## CaY5Al4 (P4/mmm)
r2SCAN meta-GGA results
average partial charge on calcium by Bader partitioning: 1.08 e
average partial charge on yttrium by Bader partitioning: 0.98 e
average partial charge on aluminum by Bader partitioning: -1.50 e